First-principles data

Co2Ge3Hf3V in Amm2
functional: r2SCAN meta-GGA
density of states within about 0.2 eV of the Fermi level: 0.734 states/eV per atom
shear modulus (Hill average): 83.13 GPa
Young's modulus (Hill average): 215.3 GPa
Poisson's ratio (Hill average): 0.295
longitudinal speed of sound in a polycrystal: 5.090 km/s
transverse speed of sound in a polycrystal: 2.745 km/s

Nb7Sn in I4/mmm
functional: AM05
density of states within about 0.2 eV of the Fermi level: 1.163 states/eV per atom

AgHf2Pd3 in P4mm
functional: HSE06 hybrid DFT
density of states within about 0.2 eV of the Fermi level: 0.258 states/eV per atom

AsCu3S3Se in Cm
functional: DFT-LDA
density of states within about 0.2 eV of the Fermi level: 0.162 states/eV per atom

Pt2SmZn2 in P4/mmm
functional: mTASK
density of states within about 0.2 eV of the Fermi level: 1.246 states/eV per atom
spin polarisation near the Fermi level: 79.58 %

MnRu3V2 in P4/mmm
functional: AM05+SOC
remark: not the ground state
density of states within about 0.2 eV of the Fermi level: 0.792 states/eV per atom
largest spin moment on one atom: 3.348 μB
largest orbital moment on one atom, in size: 0.018 μB

RhRu7 in P-6m2, pressure: 10 GPa
functional: DFT-LDA
density of states within about 0.2 eV of the Fermi level: 1.390 states/eV per atom

AgCrTi2 in P4/mmm, cell parameters taken from Zr2CrAg
functional: vdW-DF3-opt2
density of states within about 0.2 eV of the Fermi level: 1.015 states/eV per atom

Ga5Ni2Pt2Ru in P4mm, pressure: 2 GPa
functional: DFT-LDA
density of states within about 0.2 eV of the Fermi level: 0.432 states/eV per atom

Br6Rb2Ta in Fm-3m, cell parameters taken from K2TaBr6
functional: DFT-LDA
density of states within about 0.2 eV of the Fermi level: 0.924 states/eV per atom

CrRu3 in Pmmn
functional: HSE06 hybrid DFT
density of states within about 0.2 eV of the Fermi level: 0.773 states/eV per atom
shear modulus (Hill average): 189.6 GPa
Young's modulus (Hill average): 479.8 GPa
Poisson's ratio (Hill average): 0.265
longitudinal speed of sound in a polycrystal: 7.166 km/s
transverse speed of sound in a polycrystal: 4.051 km/s

AlGaHf6N in F-43m
functional: DFT (PBEsol)
density of states within about 0.2 eV of the Fermi level: 0.887 states/eV per atom

CMo2N2Nb2 in Imm2
functional: r2SCAN meta-GGA
density of states within about 0.2 eV of the Fermi level: 0.398 states/eV per atom

S3Se2TeTi3 in P3m1, cell parameters taken from Mo3S3Se2Te
functional: r²SCAN+D3(BJ)
density of states within about 0.2 eV of the Fermi level: 0.522 states/eV per atom

Zn7Al in Fm-3m
functional: HISS
density of states within about 0.2 eV of the Fermi level: 0.295 states/eV per atom

PdSi2Zr2 in Immm
functional: DFT-LDA
remark: doubtful: the average over energy may be far from the value at the Fermi level itself, and can even change the other way
density of states within about 0.2 eV of the Fermi level: 0.650 states/eV per atom

In4La2RhSi2 in I4/mmm
functional: HSE06 hybrid DFT
density of states within about 0.2 eV of the Fermi level: 0.323 states/eV per atom

InPbSb in P63mc, cell parameters taken from InSnSb
functional: DFT (PBEsol)
density of states within about 0.2 eV of the Fermi level: 0.392 states/eV per atom

AgAl5Co2Ni2 in P2/m, pressure: 2 GPa
functional: optB88-vdW
density of states within about 0.2 eV of the Fermi level: 0.490 states/eV per atom

Ag8Al in I4/mmm
functional: BLYP
remark: doubtful
density of states within about 0.2 eV of the Fermi level: 0.307 states/eV per atom

Sb2Zn3 in C2/m, biaxial ε∥ = -2.4%, (010) plane
functional: DFT-LDA
density of states within about 0.2 eV of the Fermi level: 0.049 states/eV per atom
energy relative to the unstrained cell: 9.863 meV/atom
mean in-plane stress, positive in tension: -2.819 GPa

In5PSb4 in Cmmm, pressure: 3 GPa
functional: r2SCAN meta-GGA
density of states within about 0.2 eV of the Fermi level: 0.433 states/eV per atom

MoNi2Ru3 in Amm2
functional: DFT (PBEsol)
density of states within about 0.2 eV of the Fermi level: 1.029 states/eV per atom

TiMo5Ge2 in P-4m2, at 12 GPa
functional: TPSS
density of states within about 0.2 eV of the Fermi level: 0.442 states/eV per atom